Relaxed structures from a DFT study of these cases:
- an O vacancy with added 2 H near the interface of monoclinic HfO2(001) on amorphous SiO2
- an O vacancy near the interface of monoclinic HfO2(001) on amorphous SiO2

They can include metastable forms and reference structures, such as a clean host or a free molecule. Learned potentials proposed many of the starting structures, and made any amorphous part.

A periodic cell (H2Hf50O177Si39, charge -3, net moment 1 μB), relaxed in r2SCAN:
268
Lattice="11.4649 0 0 0.1224 11.5557 0 0 0 26.6217" pbc="T T T"
O 0.529 4.085 0.043
O 10.525 1.829 0.084
O 2.89 8.64 0.083
O 7.94 8.836 0.075
O 3.471 11.322 0.054
O 1.164 6.733 0.179
O 6.187 4.175 0.263
O 2.783 2.303 0.46
O 9.658 5.319 0.487
O 0.598 9.324 0.496
O 7.469 0.251 0.594
Hf 5.688 11.416 0.709
O 5.438 7.017 0.771
Hf 3.531 6.784 1.01
Hf 10.005 9.027 0.978
Hf 0.801 2.244 1.225
Hf 7.781 4.506 1.229
Hf 9.132 0.806 1.393
Hf 4.774 3.201 1.38
Hf 0.148 5.594 1.59
Hf 2.442 10.107 1.554
O 1.224 0.327 1.737
O 3.64 4.881 1.725
Hf 6.83 7.993 1.669
O 8.355 2.709 1.763
O 5.857 9.729 1.846
O 10.653 7.369 1.976
O 5.502 1.441 2.311
O 7.769 6.191 2.405
O 10.155 10.701 2.356
O 0.948 3.783 2.526
O 3.319 8.369 2.558
O 10.843 1.76 2.717
O 8.633 8.688 2.684
O 3.896 10.982 2.741
O 6.329 4.025 2.791
O 1.739 6.284 2.772
O 8.188 0.6 3.248
O 3.589 2.859 3.209
O 10.36 5.13 3.198
O 1.273 9.752 3.246
O 5.948 7.614 3.498
Hf 0.247 0.027 3.646
Hf 7.189 2.324 3.703
Hf 2.662 4.62 3.699
Hf 9.501 6.99 3.725
Hf 4.881 9.364 3.773
Hf 4.025 1.052 4.035
Hf 1.791 7.947 4.138
Hf 8.706 10.329 4.079
Hf 10.883 3.374 4.161
Hf 6.376 5.71 4.187
O 6.684 10.139 4.348
O 1.968 0.807 4.372
O 4.357 5.413 4.437
O 8.895 3.049 4.493
O 11.253 7.548 4.554
O 5.889 1.382 4.99
O 8.288 5.881 4.995
O 10.595 10.591 4.994
O 1.349 3.653 5.074
O 3.659 8.243 5.132
O 11.185 1.502 5.309
O 8.989 8.457 5.323
O 4.389 10.751 5.314
O 6.633 3.821 5.364
O 2.097 6.092 5.388
O 3.618 2.052 5.885
O 10.539 4.423 5.934
O 1.391 8.981 5.903
O 8.326 11.355 5.874
O 5.998 6.633 6.022
Hf 1.626 1.743 6.274
Hf 10.865 8.642 6.346
Hf 6.357 10.797 6.329
Hf 8.498 4.172 6.35
Hf 3.976 6.376 6.363
Hf 9.913 0.471 6.689
Hf 5.362 2.738 6.693
Hf 3.181 9.653 6.728
Hf 0.81 5.094 6.782
Hf 7.481 7.85 6.838
O 2.158 11.446 6.994
O 9.013 2.313 7.135
O 4.378 4.541 7.082
O 11.369 6.9 7.248
O 6.246 1.055 7.646
O 10.898 10.327 7.563
O 1.671 3.365 7.673
H 7.353 9.684 7.669
O 8.632 5.651 7.798
O 3.953 7.938 7.778
O 0.121 1.319 7.911
O 7.01 3.663 7.948
O 4.803 10.533 7.909
O 2.451 5.907 8.027
O 9.377 8.228 8.067
O 8.846 0.135 8.517
O 4.317 2.472 8.515
O 2.007 9.324 8.492
O 11.182 4.737 8.601
O 6.688 7.131 8.671
Hf 1.088 11.122 8.831
Hf 7.898 1.921 8.88
Hf 3.367 4.231 8.948
Hf 5.646 8.862 8.988
Hf 10.227 6.547 9.056
Hf 4.742 0.604 9.263
Hf 0.168 2.914 9.324
Hf 7.175 5.274 9.335
Hf 2.488 7.573 9.429
Hf 9.255 9.884 9.374
O 2.695 0.328 9.598
O 5.151 5.009 9.759
O 9.645 2.403 9.915
O 0.543 7.097 9.964
O 7.378 9.371 10.014
O 11.186 10.19 10.13
O 6.612 0.909 10.234
O 2.013 3.215 10.244
O 4.395 7.757 10.335
O 8.999 5.388 10.367
O 0.48 1.048 10.488
O 7.336 3.371 10.493
O 5.056 10.382 10.456
O 2.881 5.59 10.628
O 9.763 7.89 10.831
O 4.311 1.661 11.036
O 2.14 8.798 11.115
O 11.24 3.885 11.22
O 8.926 10.972 11.164
Hf 2.341 1.183 11.506
Hf 4.81 5.997 11.542
O 6.795 6.273 11.514
Hf 9.192 3.682 11.554
Hf 10.583 0.134 11.685
Hf 0.209 8.245 11.739
Hf 6.118 2.221 11.752
Hf 7.041 10.305 11.834
Hf 1.536 4.571 11.936
Hf 3.984 9.428 11.906
H 5.83 8.768 11.952
O 3.019 11.106 12.276
O 5.068 3.987 12.359
O 1.5 6.758 12.545
Hf 8.488 7.106 12.472
O 11.19 10.002 12.653
O 9.625 1.697 12.81
O 2.556 2.915 12.776
O 8.013 8.946 12.816
O 7.176 0.698 12.905
O 7.617 3.125 13.016
O 4 7.568 12.987
O 0.621 0.578 13.098
O 9.419 5.012 13.061
O 5.362 10.637 13.201
O 3.3 5.221 13.296
O 10.579 7.136 13.33
O 4.86 1.844 13.527
Si 3.966 3.414 13.455
Si 8.218 1.745 13.626
O 0.512 4.727 13.648
Si 2.738 6.733 13.581
Si 10.665 5.58 13.95
O 1.567 9.438 14.045
Si 0.542 10.825 14.086
Si 4.925 0.317 14.195
O 8.024 6.769 14.436
O 3.527 0.106 14.923
O 10.54 10.584 14.88
O 3.931 3.568 15.042
O 2.348 7.18 15.093
O 8.127 1.724 15.264
O 5.968 0.348 15.437
Si 1.75 8.653 15.459
O 1.216 11.463 15.546
O 10.483 5.351 15.564
Si 8.147 7.361 15.9
O 9.097 8.672 15.983
Si 10.427 9.553 16.101
Si 2.683 11.148 16.081
Si 6.831 1.435 16.234
O 0.294 8.596 16.151
O 2.794 9.531 16.34
O 5.976 2.797 16.543
Si 4.555 3.594 16.498
O 6.683 7.743 16.461
O 4.704 5.161 16.866
Si 10.145 5.615 17.113
O 8.712 6.346 17.074
O 2.999 0.299 17.467
O 3.429 2.944 17.459
O 10.358 10.356 17.503
O 7.196 0.773 17.675
O 11.324 6.543 17.743
O 4.454 7.73 17.665
Si 5.978 8.311 17.771
O 6.27 9.895 17.807
Si 4.053 6.178 17.941
O 2.456 6.013 18.03
O 10.086 4.366 18.198
Si 2.918 1.672 18.295
Si 7.023 11.055 18.651
O 1.384 1.854 18.764
Si 1.067 6.335 18.785
Si 10.074 10.573 19.054
O 6.515 7.739 19.21
O 4.755 5.754 19.341
O 8.461 10.632 19.292
O 10.702 0.371 19.516
O 3.909 1.591 19.556
O 1.282 7.672 19.647
Si 10.69 4.287 19.727
O 0.631 5.104 19.748
O 5.973 11.355 19.849
Si 0.341 1.462 19.94
O 10.729 9.374 19.939
Si 6.002 6.474 20.071
O 10.96 2.793 20.251
O 7.241 5.467 20.271
O 1.817 10.086 20.444
Si 0.706 8.893 20.505
Si 4.796 0.757 20.601
O 9.694 4.923 20.835
O 1.206 0.954 21.23
O 5.753 1.783 21.388
Si 8.232 5.048 21.481
O 5.421 6.875 21.536
O 3.824 11.506 21.52
Si 2.223 11.188 21.581
O 5.159 4.239 21.98
O 7.684 3.614 22.069
O 0.55 8.451 22.056
Si 6.181 3.023 22.312
Si 4.997 5.732 22.605
O 8.228 6.221 22.618
O 1.766 10.555 23.016
O 3.512 5.88 23.148
Si 0.76 9.308 23.415
O 6.031 2.447 23.821
O 5.997 5.827 23.869
O 10.792 9.823 23.915
Si 7.382 6.627 23.967
O 7.088 8.185 24.225
O 10.129 0.7 24.303
O 11.229 2.981 24.403
O 1.715 4.642 24.357
O 8.291 10.399 24.457
O 3.535 1.43 24.554
Si 3.208 5.176 24.594
O 1.346 8.383 24.591
O 10.731 5.511 24.724
Si 9.813 10.762 24.783
Si 4.811 2.425 24.874
O 4.165 3.895 24.878
Si 0.329 4.351 25.062
Si 11.107 1.597 25.188
O 8.18 6.043 25.244
Si 7.268 9.43 25.283
O 1.141 1.029 25.592
Si 9.712 6.239 25.75
O 5.946 10.23 25.684
O 3.441 6.201 25.75
Si 2.764 1.084 25.95
O 10.154 7.752 25.959
Si 1.389 8.22 26.2
O 5.24 1.844 26.333
O 9.987 10.76 26.388

A periodic cell (H2Hf50O177Si39, charge +2), relaxed in r2SCAN:
268
Lattice="11.4649 0 0 0.1224 11.5557 0 0 0 26.6217" pbc="T T T"
O 0.515 4.069 0.034
O 10.46 1.828 0.095
O 2.863 8.633 0.09
O 7.928 8.835 0.118
O 3.419 11.309 0.084
O 1.157 6.726 0.185
O 6.126 4.149 0.293
O 2.761 2.279 0.509
O 9.634 5.283 0.533
O 0.572 9.301 0.502
O 7.427 0.249 0.633
O 5.448 7.018 0.732
Hf 5.657 11.392 0.672
Hf 3.536 6.77 0.905
Hf 9.982 9.008 0.957
Hf 0.757 2.221 1.191
Hf 7.741 4.48 1.215
Hf 9.11 0.765 1.388
Hf 4.696 3.18 1.355
Hf 0.115 5.576 1.546
Hf 2.382 10.093 1.531
O 3.585 4.891 1.734
Hf 6.814 7.979 1.66
O 1.161 0.301 1.772
O 8.281 2.672 1.815
O 5.874 9.732 1.93
O 10.618 7.346 2.001
O 5.457 1.454 2.379
O 10.113 10.68 2.411
O 0.892 3.767 2.524
O 7.737 6.154 2.458
O 3.274 8.353 2.578
O 10.793 1.742 2.735
O 8.599 8.656 2.737
O 6.284 4.023 2.813
O 1.652 6.277 2.8
O 3.847 10.958 2.763
O 3.509 2.841 3.208
O 10.317 5.106 3.23
O 8.108 0.525 3.304
O 1.229 9.733 3.276
O 5.849 7.548 3.472
Hf 2.579 4.6 3.639
Hf 0.312 11.553 3.64
Hf 7.133 2.286 3.652
Hf 9.492 6.953 3.688
Hf 4.822 9.329 3.726
Hf 3.946 1.05 3.999
Hf 10.843 3.343 4.135
Hf 6.323 5.679 4.141
Hf 1.746 7.931 4.101
Hf 8.656 10.275 4.101
O 1.923 0.786 4.397
O 4.311 5.345 4.45
O 8.84 3.023 4.502
O 11.208 7.566 4.562
O 6.645 9.933 4.553
O 5.872 1.262 5.052
O 1.293 3.611 5.09
O 8.21 5.902 5.121
O 10.526 10.53 5.059
O 3.632 8.227 5.193
O 11.137 1.45 5.34
O 4.353 10.73 5.326
O 6.583 3.759 5.379
O 2.018 6.048 5.369
O 8.919 8.36 5.396
O 3.601 2.035 5.9
O 1.357 8.964 5.929
O 10.481 4.367 5.963
O 5.945 6.635 6.031
O 8.267 11.239 5.981
Hf 3.872 6.274 6.249
Hf 6.257 11.056 6.24
Hf 1.582 1.756 6.262
Hf 8.473 4.016 6.335
Hf 10.834 8.611 6.338
Hf 9.919 0.392 6.723
Hf 5.311 2.755 6.721
Hf 3.082 9.696 6.692
Hf 0.746 5.055 6.788
Hf 7.73 7.269 6.769
O 2.151 11.427 7.006
O 8.971 2.206 7.123
O 4.372 4.536 7.129
O 11.297 6.854 7.239
H 6.782 9.091 7.156
O 6.207 1.057 7.673
O 1.653 3.358 7.703
O 10.928 10.246 7.665
O 8.559 5.654 7.766
O 4.25 7.72 7.845
O 4.905 10.428 7.894
O 0.139 1.262 7.951
O 7.031 3.622 8
O 2.433 5.935 8.016
H 5.038 7.124 8.048
O 9.319 8.196 8.034
O 8.877 0.081 8.543
O 4.285 2.45 8.546
O 2.208 9.255 8.502
O 11.153 4.708 8.628
O 6.62 7.061 8.647
Hf 7.944 1.87 8.919
Hf 1.135 11.099 8.885
Hf 3.321 4.227 8.974
Hf 10.24 6.519 9.085
Hf 5.719 8.895 9.087
Hf 4.733 0.627 9.298
Hf 0.182 2.892 9.378
Hf 9.455 9.827 9.376
Hf 7.11 5.194 9.454
Hf 2.496 7.513 9.549
O 2.751 0.248 9.637
O 7.437 9.589 9.693
O 9.658 2.441 9.87
O 5.1 4.926 9.853
O 0.545 7.097 9.942
O 11.333 10.118 10.21
O 6.627 0.848 10.266
O 2.046 3.192 10.296
O 8.982 5.386 10.39
O 4.486 7.791 10.445
O 0.502 0.984 10.533
O 7.348 3.31 10.541
O 5.169 10.284 10.557
O 2.862 5.623 10.652
O 9.719 7.937 10.725
O 4.348 1.633 11.055
O 2.142 8.822 11.144
O 9.018 10.95 11.145
O 11.276 3.859 11.262
Hf 2.343 1.217 11.534
O 6.738 6.103 11.52
Hf 9.239 3.628 11.608
Hf 7.105 10.501 11.642
Hf 4.74 5.902 11.683
Hf 6.16 2.201 11.821
Hf 0.132 8.248 11.756
Hf 10.795 11.552 11.855
Hf 3.898 9.457 11.959
Hf 1.565 4.592 12.067
O 7.507 8.751 12.315
O 3.057 11.144 12.326
Hf 8.428 7.032 12.406
O 5.029 3.861 12.504
O 1.488 6.855 12.592
O 11.016 9.839 12.714
O 9.673 1.671 12.803
O 2.565 2.887 12.84
O 7.257 0.675 12.893
O 4.034 7.679 13.029
O 0.747 0.664 13.14
O 7.64 3.076 13.056
O 9.363 4.956 13.087
O 5.495 10.514 13.111
O 10.504 7.074 13.183
O 3.299 5.371 13.306
O 4.807 1.595 13.592
Si 4.013 3.099 13.567
Si 2.732 6.868 13.633
Si 8.29 1.717 13.678
O 0.473 4.766 13.668
Si 10.593 5.585 13.966
Si 5.061 0.055 14.272
O 1.627 9.835 14.265
O 8.088 6.963 14.357
Si 0.873 11.311 14.48
O 10.815 11.066 15.033
O 3.877 3.474 15.082
O 2.302 7.416 15.09
O 3.947 11.033 15.086
O 8.236 1.692 15.293
O 6.171 0.272 15.401
O 8.965 9.165 15.498
O 10.399 5.394 15.554
Si 1.615 8.819 15.554
O 1.561 0.438 15.719
Si 8.247 7.715 15.77
O 11.523 8.68 15.939
Si 10.351 9.821 15.989
Si 6.915 1.413 16.263
Si 2.933 11.142 16.333
O 6.027 2.773 16.419
O 6.785 7.878 16.406
Si 4.623 3.602 16.504
O 4.778 5.19 16.729
O 2.45 9.622 16.699
O 9.082 6.975 16.971
Si 10.278 5.896 17.094
O 0.203 6.585 17.549
O 10.211 10.374 17.479
O 3.467 0.353 17.575
O 3.576 3.001 17.561
O 7.209 0.811 17.727
O 4.594 7.731 17.651
Si 6.104 8.337 17.787
Si 4.231 6.165 17.914
O 6.346 9.924 17.856
O 2.656 5.998 18.127
O 10.015 4.75 18.245
Si 3.111 1.713 18.403
O 1.531 1.711 18.697
Si 7.04 11.096 18.731
Si 1.239 6.391 18.772
Si 10.073 10.611 19.062
O 5.035 5.653 19.218
O 6.682 7.71 19.182
O 10.761 0.393 19.443
O 8.479 10.71 19.385
O 1.377 7.75 19.614
O 3.996 1.742 19.734
Si 10.73 4.415 19.701
O 0.673 5.217 19.728
Si 0.402 1.491 19.847
O 10.769 9.392 19.875
O 5.939 11.369 19.878
O 11.038 2.861 19.965
Si 6.176 6.437 20.044
O 7.42 5.467 20.336
Si 0.745 8.943 20.475
O 1.826 10.162 20.458
Si 4.833 0.778 20.715
O 9.828 4.873 20.969
O 1.192 1.037 21.213
O 5.876 1.684 21.542
O 5.471 6.81 21.47
O 3.683 0.002 21.593
Si 8.352 5.014 21.575
Si 2.196 11.267 21.598
O 5.234 4.171 21.966
O 0.543 8.5 22.029
O 7.767 3.594 22.165
Si 6.269 2.991 22.375
Si 5.032 5.677 22.538
O 8.301 6.178 22.733
O 1.689 10.634 23.034
O 3.534 5.791 23.077
Si 0.734 9.341 23.393
O 6.061 2.486 23.918
O 5.976 5.803 23.853
Si 7.366 6.574 24.007
O 10.759 9.788 23.969
O 10.098 0.684 24.323
O 1.686 4.671 24.346
O 7.087 8.139 24.277
O 11.208 2.973 24.399
Si 3.203 5.153 24.532
O 8.251 10.398 24.508
O 3.52 1.411 24.578
O 1.33 8.403 24.577
O 10.678 5.487 24.751
Si 9.783 10.749 24.796
Si 4.796 2.417 24.89
O 4.108 3.867 24.96
Si 0.308 4.346 25.039
Si 11.06 1.602 25.187
Si 7.251 9.391 25.295
O 8.101 6.001 25.351
O 1.099 1.072 25.676
O 3.435 6.212 25.681
O 5.916 10.167 25.742
Si 9.657 6.195 25.772
Si 2.739 1.08 25.959
O 10.115 7.704 26.01
Si 1.364 8.21 26.169
O 5.197 1.806 26.371
O 9.947 10.762 26.426

A periodic cell (H2Hf50O177Si39, charge +2), relaxed in r2SCAN:
268
Lattice="11.4649 0 0 0.1224 11.5557 0 0 0 26.6217" pbc="T T T"
O 0.527 4.069 0.031
O 10.477 1.829 0.088
O 2.884 8.641 0.066
O 7.938 8.846 0.107
O 3.442 11.317 0.103
O 1.185 6.726 0.206
O 6.115 4.16 0.295
O 2.773 2.287 0.511
O 9.638 5.278 0.532
O 0.589 9.296 0.497
O 7.447 0.259 0.609
Hf 5.678 11.402 0.642
O 5.482 7.018 0.698
Hf 3.572 6.779 0.886
Hf 9.996 9.001 0.944
Hf 0.769 2.225 1.196
Hf 7.735 4.496 1.208
Hf 9.125 0.774 1.375
Hf 4.692 3.189 1.36
Hf 2.393 10.084 1.529
Hf 0.124 5.567 1.55
Hf 6.816 8 1.65
O 1.178 0.304 1.776
O 8.282 2.683 1.802
O 3.6 4.918 1.756
O 5.839 9.738 1.896
O 10.626 7.342 1.998
O 5.449 1.453 2.368
O 10.122 10.682 2.397
O 0.902 3.762 2.531
O 7.732 6.163 2.451
O 3.267 8.34 2.544
O 10.798 1.74 2.731
O 8.609 8.659 2.714
O 6.285 4.032 2.815
O 1.626 6.252 2.843
O 3.822 10.948 2.818
O 3.517 2.852 3.22
O 10.309 5.098 3.223
O 8.117 0.534 3.28
O 1.227 9.725 3.269
O 5.851 7.561 3.46
Hf 7.15 2.3 3.631
Hf 0.326 11.552 3.636
Hf 2.606 4.623 3.687
Hf 9.48 6.941 3.675
Hf 4.811 9.326 3.728
Hf 3.94 1.065 4
Hf 10.859 3.344 4.134
Hf 1.727 7.909 4.086
Hf 8.684 10.278 4.059
Hf 6.299 5.69 4.151
O 1.93 0.79 4.406
O 8.846 3.021 4.496
O 4.315 5.375 4.496
O 6.656 9.975 4.486
O 11.181 7.55 4.566
O 5.879 1.276 5.031
O 10.53 10.53 5.044
O 1.301 3.625 5.097
O 8.204 5.901 5.122
O 3.598 8.225 5.121
O 11.146 1.452 5.336
O 6.582 3.761 5.389
O 2.047 6.071 5.426
O 8.889 8.372 5.386
O 4.382 10.683 5.401
O 3.61 2.037 5.908
O 1.311 8.941 5.912
O 8.278 11.263 5.932
O 10.488 4.36 5.963
O 5.95 6.67 6.037
Hf 6.305 11.11 6.154
Hf 1.589 1.74 6.28
Hf 8.476 4.009 6.331
Hf 10.797 8.605 6.336
Hf 3.911 6.36 6.372
Hf 9.927 0.402 6.712
Hf 5.302 2.781 6.74
Hf 3.022 9.605 6.655
Hf 0.756 5.058 6.783
Hf 7.733 7.252 6.771
O 2.123 11.428 7.021
O 8.95 2.199 7.122
H 6.595 9.155 7.138
O 4.382 4.558 7.16
O 11.284 6.853 7.236
O 6.147 0.998 7.685
O 1.657 3.36 7.713
O 4.034 7.974 7.745
O 10.888 10.255 7.651
O 8.563 5.628 7.75
O 0.099 1.29 7.945
O 7.019 3.594 8.016
O 9.297 8.192 8.016
O 2.443 5.939 8.052
O 4.586 10.467 8.123
O 8.841 0.076 8.522
O 2.068 9.324 8.523
O 4.282 2.477 8.566
O 11.157 4.714 8.634
O 6.687 7.042 8.66
H 3.775 10.402 8.693
Hf 7.946 1.863 8.931
Hf 1.079 11.125 8.883
Hf 3.306 4.247 9.004
Hf 10.231 6.516 9.082
Hf 5.643 8.711 9.059
Hf 4.735 0.72 9.375
Hf 0.173 2.903 9.383
Hf 9.384 9.819 9.367
Hf 7.098 5.179 9.469
Hf 2.485 7.551 9.488
O 7.358 9.578 9.642
O 2.738 0.236 9.674
O 9.646 2.438 9.87
O 5.095 4.888 9.887
O 0.532 7.113 9.923
O 11.273 10.133 10.201
O 6.608 0.863 10.294
O 2.034 3.178 10.312
O 8.973 5.375 10.392
O 4.447 7.705 10.411
O 0.473 0.99 10.537
O 7.347 3.301 10.57
O 5.137 10.206 10.576
O 2.836 5.611 10.663
O 9.695 7.931 10.711
O 4.326 1.672 11.105
O 2.136 8.838 11.132
O 8.967 10.938 11.128
O 11.262 3.857 11.269
O 6.72 6.093 11.522
Hf 2.298 1.218 11.562
Hf 9.233 3.621 11.624
Hf 7.053 10.472 11.618
Hf 4.716 5.883 11.694
Hf 0.122 8.247 11.734
Hf 10.752 11.531 11.837
Hf 6.161 2.213 11.869
Hf 3.865 9.475 11.983
Hf 1.556 4.591 12.075
O 7.486 8.735 12.297
Hf 8.415 7.024 12.396
O 3.062 11.17 12.373
O 5.02 3.858 12.551
O 1.471 6.869 12.589
O 10.992 9.831 12.706
O 9.655 1.659 12.8
O 7.241 0.665 12.901
O 2.546 2.882 12.866
O 4.022 7.674 13.02
O 0.719 0.654 13.121
O 7.636 3.069 13.093
O 9.347 4.955 13.093
O 5.489 10.507 13.122
O 10.489 7.073 13.164
O 3.272 5.372 13.315
O 4.797 1.586 13.627
Si 3.995 3.083 13.595
Si 2.715 6.874 13.629
Si 8.282 1.695 13.691
O 0.458 4.774 13.671
Si 10.579 5.595 13.964
Si 5.056 0.04 14.289
O 1.613 9.829 14.255
O 8.087 6.97 14.353
Si 0.861 11.307 14.466
O 10.807 11.066 15.028
O 3.852 3.471 15.106
O 2.293 7.419 15.089
O 3.949 10.999 15.101
O 8.235 1.667 15.306
O 6.166 0.256 15.42
Si 1.595 8.817 15.549
O 8.947 9.175 15.507
O 10.391 5.409 15.553
O 1.563 0.443 15.69
Si 8.236 7.719 15.768
O 11.501 8.672 15.923
Si 10.339 9.823 15.986
Si 6.911 1.4 16.275
Si 2.917 11.138 16.329
O 6.022 2.762 16.419
O 6.771 7.878 16.398
Si 4.622 3.597 16.517
O 4.79 5.184 16.739
O 2.413 9.626 16.701
O 9.069 6.979 16.973
Si 10.269 5.904 17.095
O 10.221 10.382 17.476
O 3.45 0.353 17.568
O 3.583 3.003 17.586
O 0.192 6.597 17.554
O 7.203 0.808 17.743
O 4.585 7.73 17.651
Si 6.097 8.334 17.782
Si 4.226 6.163 17.914
O 6.341 9.92 17.859
O 2.649 5.992 18.107
O 10.014 4.748 18.24
Si 3.107 1.707 18.41
O 1.527 1.71 18.705
Si 7.041 11.086 18.739
Si 1.238 6.387 18.766
Si 10.077 10.604 19.062
O 5.02 5.659 19.228
O 6.683 7.702 19.172
O 8.483 10.694 19.383
O 10.759 0.386 19.455
O 1.39 7.742 19.615
O 3.994 1.718 19.739
Si 10.731 4.411 19.695
O 0.676 5.209 19.719
Si 0.4 1.487 19.855
O 10.777 9.38 19.865
O 5.947 11.353 19.895
O 11.035 2.857 19.969
Si 6.176 6.435 20.041
O 7.419 5.462 20.329
Si 0.752 8.935 20.47
O 1.829 10.157 20.457
Si 4.835 0.764 20.723
O 9.83 4.876 20.961
O 1.194 1.03 21.219
O 5.872 1.68 21.545
O 5.486 6.815 21.471
Si 8.353 5.01 21.566
Si 2.199 11.258 21.602
O 3.809 11.546 21.603
O 5.244 4.174 21.961
O 0.549 8.489 22.024
O 7.774 3.586 22.153
Si 6.274 2.99 22.37
Si 5.04 5.68 22.532
O 8.303 6.168 22.73
O 1.695 10.619 23.035
O 3.539 5.793 23.061
Si 0.741 9.324 23.39
O 6.069 2.494 23.915
O 5.977 5.806 23.853
Si 7.371 6.571 24.004
O 10.768 9.775 23.966
O 10.124 0.678 24.316
O 1.685 4.695 24.337
O 7.104 8.138 24.267
O 11.238 2.963 24.393
Si 3.207 5.159 24.517
O 8.268 10.402 24.494
O 3.532 1.406 24.582
O 1.331 8.38 24.573
O 10.675 5.472 24.748
Si 9.8 10.747 24.788
Si 4.802 2.422 24.885
O 4.102 3.867 24.942
Si 0.318 4.344 25.036
Si 11.084 1.595 25.184
Si 7.266 9.395 25.278
O 8.103 5.997 25.351
O 1.118 1.062 25.681
O 3.449 6.217 25.665
O 5.932 10.178 25.712
Si 9.66 6.185 25.771
Si 2.756 1.081 25.967
O 10.124 7.693 26.006
Si 1.384 8.203 26.166
O 5.206 1.818 26.366
O 9.964 10.759 26.418
